Calculated properties

| formula | symmetry | method | remark | formation energy per atom [eV atom⁻¹] |
|---|---|---|---|---|
| Ba4CaSn5O15 | P4/mmm | DFT (PBEsol) | doubtful: it includes the strain energy of another functional's geometry | -2.31 |